{"formula": "Hf₆C₅", "sg": "No. 12", "xc": "LAK", "remark": "doubtful: it includes the strain energy of another functional's geometry", "formation energy [eV/atom]": -1.03}